First-principles data

Compound	Space group	Case	Functional	Remark	Result
KCuNbN₂	No. 115	(100) in-plane biaxial strain of +1.6%, no out-of-plane cell relaxation	PET-MAD-S 1.6 (machine-learned potential)	-	E_strained − E_unstrained 3.207 meV atom⁻¹; average in-plane stress (σxx + σyy)/2 (tensile > 0) 1.907 GPa
Co₃NiSiGe	No. 6	ε_biax = +4.5% in the (010) plane	PET-OMat-S (machine-learned potential)	-	E_strained − E_unstrained 33.23 meV atom⁻¹; average in-plane stress (σxx + σyy)/2 (tensile > 0) 9.631 GPa
Cd₄Hg₂SeTe₅	No. 156	ε_biax = -2.4% in the (0001) plane	PBEsol	-	E_strained − E_unstrained 9.603 meV atom⁻¹; average in-plane stress (σxx + σyy)/2 (tensile > 0) -1.874 GPa
TaSnS₄	-	two-dimensional crystal, biaxial strain ε∥ = +1%	PET-MAD-S 1.6 (machine-learned potential)	-	E_strained − E_unstrained 1.782 meV atom⁻¹; avg. in-plane σ2D (tension > 0) 0.736 N/m
ordered Sr₀.₅Ca₀.₅TaO₃	No. 44	ε_biax = -1.2% in the (001) plane	PET-OMAD-S (machine-learned potential)	-	E_strained − E_unstrained 2.723 meV atom⁻¹; average in-plane stress (σxx + σyy)/2 (tensile > 0) -3.024 GPa
KNbO3	P4mm	-2.25% uniaxial strain along [110]	PBEsol	-	E_strained − E_unstrained 5.133 meV atom⁻¹; uniaxial stress (+ tensile, − compressive) -5.672 GPa
ordered Ta₁.₅Nb₀.₅O₅	No. 38	uniaxial strain ∥ [100]: +1.5%	PBEsol	-	E_strained − E_unstrained 2.461 meV atom⁻¹; uniaxial stress (+ tensile, − compressive) 3.033 GPa
ordered Sn₀.₅Ge₀.₅	No. 166	ε_biax = +1.5% in the (0001) plane	PBEsol	-	E_strained − E_unstrained 4.096 meV atom⁻¹; average in-plane stress (σxx + σyy)/2 (tensile > 0) 1.650 GPa
CdZn4S5	P3m1	+1% biaxial strain in the (0001) plane	SevenNet-l3i5+D3(BJ) (machine-learned potential)	-	E_strained − E_unstrained 1.569 meV atom⁻¹; average in-plane stress (σxx + σyy)/2 (tensile > 0) 1.205 GPa
TiMoCo₄	No. 216	uniaxial strain ∥ [111]: +1%	MACE-MPA-0 (machine-learned potential)	-	E_strained − E_unstrained 0.654 meV atom⁻¹; uniaxial stress (+ tensile, − compressive) 1.671 GPa
Ba₂ZrPbO₆	No. 123	uniaxial strain ∥ [001]: +1.5%	PW91	-	E_strained − E_unstrained 2.302 meV atom⁻¹; uniaxial stress (+ tensile, − compressive) 3.012 GPa
molybdenum disulfide	-	two-dimensional crystal, +1% uniaxial strain along the shortest lattice vector	LDA	-	E_strained − E_unstrained 1.217 meV atom⁻¹; σ2D (uniaxial, tensile positive) 1.354 N/m
MoWO6	P4mm	+2.25% biaxial strain in the (001) plane, other dimensions held	PBEsol	-	E_strained − E_unstrained 20.79 meV atom⁻¹; average in-plane stress (σxx + σyy)/2 (tensile > 0) 10.64 GPa
V6GeSi	Pm-3	+2.4% uniaxial strain along [001], other dimensions held	PBE	doubtful	E_strained − E_unstrained 5.801 meV atom⁻¹
defect chalcopyrite CdAl2Se4	I-4	+2.4% biaxial strain in the (001) plane, other dimensions held	PBEsol	-	E_strained − E_unstrained 6.237 meV atom⁻¹; average in-plane stress (σxx + σyy)/2 (tensile > 0) 1.667 GPa
ZrTa₂WC₄	No. 65	(010) in-plane biaxial strain of +3%, no out-of-plane cell relaxation	PET-OMat-S (machine-learned potential)	-	E_strained − E_unstrained 44.22 meV atom⁻¹; average in-plane stress (σxx + σyy)/2 (tensile > 0) 19.01 GPa
delta-tungsten mononitride	No. 187	(0001) in-plane biaxial strain of +3%, no out-of-plane cell relaxation	PET-MAD-S 1.6 (machine-learned potential)	-	E_strained − E_unstrained 38.49 meV atom⁻¹; average in-plane stress (σxx + σyy)/2 (tensile > 0) 18.60 GPa
BaSrHf2O6	P4/mmm	+2.4% uniaxial strain along [110]	PET-OMat-S (machine-learned potential)	-	E_strained − E_unstrained 5.827 meV atom⁻¹; uniaxial stress (+ tensile, − compressive) 5.823 GPa
HfTaSe₄	-	two-dimensional crystal, biaxial strain ε∥ = -1%	PET-OMat-S (machine-learned potential)	-	E_strained − E_unstrained 2.075 meV atom⁻¹; avg. in-plane σ2D (tension > 0) -0.898 N/m
scandium tantalate	No. 4	(100) in-plane biaxial strain of +4.5%, no out-of-plane cell relaxation	SevenNet-0 (machine-learned potential)	-	E_strained − E_unstrained 52.93 meV atom⁻¹; average in-plane stress (σxx + σyy)/2 (tensile > 0) 13.52 GPa
ordered In₀.₅Ga₀.₅As	No. 8	uniaxial strain ∥ [100]: -2.4%	MACE-MPA-0 (machine-learned potential)	-	E_strained − E_unstrained 3.137 meV atom⁻¹; uniaxial stress (+ tensile, − compressive) -1.538 GPa
GeSi₂N₄	No. 6	-3% strain along [001], no Poisson relaxation	PBE	doubtful	E_strained − E_unstrained 11.61 meV atom⁻¹
GaAl₂N₃	No. 71	(001) in-plane biaxial strain of +2%, no out-of-plane cell relaxation	SevenNet-l3i5+D3(BJ) (machine-learned potential)	-	E_strained − E_unstrained 13.12 meV atom⁻¹; average in-plane stress (σxx + σyy)/2 (tensile > 0) 11.72 GPa
Hg₂PI	No. 160	uniaxial strain ∥ [112̄0]: +2.4%	PBE+D3(BJ)	-	E_strained − E_unstrained 1.761 meV atom⁻¹; uniaxial stress (+ tensile, − compressive) 0.870 GPa
chromium diantimonide	No. 43	(010) in-plane biaxial strain of +3%, no out-of-plane cell relaxation	PBE	doubtful	E_strained − E_unstrained 20.06 meV atom⁻¹
Rb₃NbO₈	No. 121	ε_biax = -1% in the (100) plane	MACE-MPA-0 (machine-learned potential)	-	E_strained − E_unstrained 0.786 meV atom⁻¹; average in-plane stress (σxx + σyy)/2 (tensile > 0) -0.727 GPa
Ga₆AsN₅	No. 157	ε_biax = -0.8% in the (0001) plane	SevenNet-0 (machine-learned potential)	-	E_strained − E_unstrained 1.020 meV atom⁻¹; average in-plane stress (σxx + σyy)/2 (tensile > 0) -1.523 GPa
pyrite-type ruthenium disulfide	No. 205	-4.5% strain along [111], no Poisson relaxation	PET-OMAD-S (machine-learned potential)	-	E_strained − E_unstrained 29.74 meV atom⁻¹; uniaxial stress (+ tensile, − compressive) -15.26 GPa
cubic cesium lead bromide	-	ε_biax = -1% in the (111) plane	PBE	-	E_strained − E_unstrained 0.571 meV atom⁻¹; average in-plane stress (σxx + σyy)/2 (tensile > 0) -0.198 GPa
ordered PbS₀.₅Se₀.₂₅Te₀.₂₅	No. 65	uniaxial strain ∥ [010]: -1%	PBEsol	-	E_strained − E_unstrained 1.283 meV atom⁻¹; uniaxial stress (+ tensile, − compressive) -1.440 GPa
Ba2BiTaO6	Pmm2	+3% biaxial strain in the (100) plane	vdW-DF2	-	E_strained − E_unstrained 12.79 meV atom⁻¹; average in-plane stress (σxx + σyy)/2 (tensile > 0) 3.419 GPa
Na₂Ge₂Se₅	No. 63	uniaxial strain ∥ [010]: -2.4%	MACE-MPA-0 (machine-learned potential)	-	E_strained − E_unstrained 0.633 meV atom⁻¹; uniaxial stress (+ tensile, − compressive) -0.299 GPa